When the step in which adsorbed H2O and adsorbed I react to give adsorbed HI and adsorbed OH on Mo(321) is calculated with harmonic transition-state theory on optB88-vdW//rev-vdW-DF2 (remark: the same calculation in rev-vdW-DF2 missed its lab check on barriers), the log10 of the forward rate constant in s⁻¹ (200 °C, per site at unit coverages) is 4.0, the log10 of the forward rate constant in s⁻¹ (300 °C, per site at unit coverages) is 5.4, the log10 of the forward rate constant in s⁻¹ (400 °C, per site at unit coverages) is 6.3 and the log10 of the backward rate constant in s⁻¹ (300 °C, per site at unit coverages) is 11.0.